formula	space group	system	theory	result
NiMnF6	R-3	-	r²SCAN	atomic volume 11.4 Å³ per atom
monoclinic K1 Mo1 O6 V1	Cm, #8	-	GGA-PBEsol	Debye-averaged speed of sound 2.52 km s⁻¹; max. P-wave velocity V_P over all directions 7.00 km s⁻¹; min. single-crystal sound speed (all directions) 1.66 km s⁻¹; longitudinal acoustic impedance of the polycrystalline aggregate 16.6 MRayl; minimum lattice thermal conductivity at 300 K (Cahill model) 0.83 W/(m·K)
tetragonal Pb1 Pd2 Y2	P4/mbm, #127	-	r²SCAN	magnetic moment 0.00 Bohr magnetons per atom
orthorhombic O8 Ti3 V1	Cmmm, #65	u: 8.3, double counting: following, kelvin: 600	PBEsol+DMFT at 600 K with U = 8.3 eV	proportion of states on the magnetic ions at the poorer edge of the DMFT band gap, defined as 0 if the gap is absent or set by a broad band 66 %
PuNi	Fd-3m	-	r²SCAN	largest atom-resolved magnetic moment 4.00 μB; saturation magnetization 0.00 T; modulus of the electron spin polarization P(E_F) 0.0 %; FM stabilisation energy against the most favourable competing order -306 meV per magnetic atom
rhombohedral thallium hexafluoroaluminate (Tl3AlF6)	R-3m, #166	-	GGA-PBE	magnetic moment 0.00 Bohr magnetons per atom
hexagonal dichromium phosphide (Cr2P)	P-62m, #189	spin polarisation off	r²SCAN	mass per unit volume 6.60 g/cc; cohesive energy (E_coh) 3.60 eV/atom; Fermi-level density of states 1.168 per eV per atom
orthorhombic Co4 Fe3 S8	P222, #16	-	r²SCAN	formation energy -0.48 eV/atom
monoclinic Al1 F6 K1 Li2	C2/m, #12	-	r²SCAN	calculated smallest direct band-gap energy E_g,dir 8.11 eV
Hf2CoCuGa2	P3m1	-	r²SCAN	formation energy -0.42 eV/atom
rhombohedral Ce1 N5 U4	R-3m, #166	-	r²SCAN	mass per unit volume 12.87 g/cc; energy relative to competing phases 4 meV atom⁻¹; cohesive energy (E_coh) 6.53 eV/atom; Fermi-level density of states 0.70 per eV per atom
orthorhombic Ni1 P1 U2	Pnma, #62	-	r²SCAN	formation energy -0.58 eV/atom